Computed values

Within r2SCAN, Ca₄MgS₅ (No. 71) is found to have an electron mass (along b) of 0.45 m_e, an electron mass (along a) of 0.45 m_e and an electron mass (along c) of 0.48 m_e.
Within r²SCAN+rVV10, C₁₈H₁₈N₂O₆ (No. 2) is found to have an electron mass (at 3° from a) of 1.0 m_e and an electron mass (at 5° from the normal to the ac plane) of 9.6 m_e.
Within r2SCAN, Na₂DyHoS₄ (No. 10) is found to have an electron mass (along b) of 0.49 m_e, an electron mass (at 3° from a) of 0.50 m_e and an electron mass (at 3° from the normal to the ab plane) of 0.73 m_e.
Within r2SCAN, Sr2P7Br (P21/m) is found to have an electron mass (along b) of 0.40 m_e, an electron mass (at 24° from [10−1]) of 0.91 m_e and an electron mass (at 10° from [101]) of 1.2 m_e.
Within r²SCAN+rVV10, K₂Li₂TeSe (No. 99) is found to have an electron mass (in the ab plane) of 0.33 m_e and an electron mass (along c) of 0.26 m_e.
Within r2SCAN, SrAgCrSe₃ (No. 11) is found to have an electron mass (along b) of 0.81 m_e, an electron mass (along a) of 1.1 m_e and an electron mass (normal to the ab plane) of 14 m_e.
Within r²SCAN+U, V₅O₁₂ (No. 14) is found to have an electron mass (at 13° from c) of 2.9 m_e, an electron mass (at 13° from the normal to the bc plane) of 6.0 m_e and an electron mass (along b) of 6.3 m_e.
InZrI₆ (No. 5) was studied in r²SCAN+rVV10, where its electron mass (along a) equals 1.4 m_e and its electron mass (along b) equals 2.0 m_e.
Within r²SCAN+rVV10, Li₂CaNpCl₈ (No. 2) is found to have an electron mass (at 2° from c) of 5.2 m_e.
Within r²SCAN+U, Li2VBr4 (Cmmm) is found to have an electron mass (along c) of 1.4 m_e, an electron mass (along a) of 2.1 m_e and an electron mass (along b) of 23 m_e.
Within r²SCAN+rVV10, C7H4BrN3O2 (P21/c) is found to have an electron mass (at 20° from [10−1]) of 1.3 m_e, an electron mass (along b) of 8.8 m_e and an electron mass (at 36° from the normal to the bc plane) of 12 m_e.
Cd3SeF4 (Cc) was studied in r2SCAN, where its electron mass (at 12° from a) equals 0.29 m_e and its electron mass (across that direction) equals 0.28 m_e.
Cs₃OAt (No. 194) was studied in r²SCAN+rVV10, where its electron mass (in the ab plane) equals 0.31 m_e and its electron mass (along c) equals 0.34 m_e.
Within r2SCAN, RbC2O2 (C2/m) is found to have an electron mass (along c) of 3.3 m_e, an electron mass (normal to the bc plane) of 6.5 m_e and an electron mass (along b) of 12 m_e.
Within r²SCAN+U, Ra₄Mn₃AmO₁₂ (No. 166) is found to have an electron mass (in the ab plane) of 35 m_e.
C₄H₁₂AlN (No. 14) was studied in r²SCAN+rVV10, where its electron mass (at 20° from [10−1]) equals 1.7 m_e, its electron mass (at 22° from [101]) equals 2.1 m_e and its electron mass (along b) equals 5.9 m_e.
Cs₂RbSrBr₅ (No. 71) was studied in r²SCAN+rVV10, where its electron mass (along a) equals 0.41 m_e, its electron mass (along c) equals 0.45 m_e and its electron mass (along b) equals 0.46 m_e.
Within r²SCAN+rVV10, YScSe₃ (No. 12) is found to have an electron mass (along [10−1]) of 0.33 m_e, an electron mass (along [101]) of 0.46 m_e and an electron mass (along b) of 0.63 m_e.
KSrTaS₄ (No. 11) was studied in r²SCAN+rVV10, where its electron mass (along b) equals 0.68 m_e, its electron mass (at 14° from c) equals 1.4 m_e and its electron mass (at 14° from the normal to the bc plane) equals 4.1 m_e.
Ra2Rh3O8 (P-1) was studied in r2SCAN, where its electron mass (at 12° from [011]) equals 3.6 m_e, its electron mass (at 17° from b) equals 5.7 m_e and its electron mass (at 3° from the normal to the bc plane) equals 12 m_e.
RbPbBr3 (Cmcm) was studied in r²SCAN+rVV10, where its electron mass (along a) equals 0.33 m_e, its electron mass (along c) equals 0.81 m_e and its electron mass (along b) equals 1.3 m_e.
Within r²SCAN+rVV10, Cu₂TeCl₆ (No. 148) is found to have an electron mass (in the ab plane) of 0.78 m_e and an electron mass (along c) of 17 m_e.
Within r²SCAN+U, Li₂AgUBr₈ (No. 2) is found to have an electron mass (at 7° from c) of 3.3 m_e and an electron mass (at 17° from the normal to the ac plane) of 22 m_e.
Nd₃Ti₄O₁₂ (No. 62) was studied in r²SCAN+U, where its electron mass (along b) equals 1.2 m_e, its electron mass (along c) equals 3.0 m_e and its electron mass (along a) equals 5.4 m_e.